Task: estimate the hybrid DFT (HSE06) result for Ga3AsSb2 (No. 25).
Answer: calculated Eg 0.63 eV

Q: What does r2SCAN0+SOC give for Hg4SSe3 (No. 160) (remark: doubtful: the k-mesh, or the interpolation on it, may be too coarse)?
A: The calculated Eg is 0.45 eV.

Task: estimate the HSE03 result for HfTiNb8 (No. 65).
Answer: calculated Eg 0.00 eV

Task: estimate the r2SCAN+D3(BJ) result for BiSb3Se6 (No. 31).
Answer: calculated Eg 1.07 eV

Q: What does DFT (r2SCAN) give for ZrTa (P4/nmm)?
A: The calculated Eg is 0.00 eV.

Q: What does DFT (r2SCAN) give for In5AlSb6 (No. 156)?
A: The calculated Eg is 0.28 eV.

Q: What does DFT-PBEsol give for Mg2Zr3Cu (No. 123)?
A: The calculated Eg is 0.00 eV.

Q: What does hybrid DFT (HSE06) give for cubic Laves phase SrPt2?
A: The calculated Eg is 0.00 eV.
Experiment gives it a band gap of 0 eV (C15, a metal, no gap).

Task: estimate the DFT-PBEsol result for Ni10SnGe (No. 12).
Answer: calculated Eg 0.00 eV

Q: What does HISS give for Zr3Ti3Ge2As (No. 189)?
A: The calculated Eg is 0.00 eV.

Q: What does GLLB-SC give for MgHgTe2 (No. 156) (under 4 GPa pressure)?
A: The calculated Eg is 1.06 eV.

Task: estimate the DFT (LDA) result for Mg2Rh (No. 12).
Answer: calculated Eg 0.00 eV